{"compound": "Ir4CoCu4Al7 intermetallic", "space_group": "Cmm2", "method": "PBE", "density of electronic states g(E) within roughly 0.4 eV on either side of the Fermi level [states/eV per atom]": 0.405, "spin polarization near the Fermi level [%]": -39.04, "maximum site-projected spin moment [Bohr magnetons]": 1.687}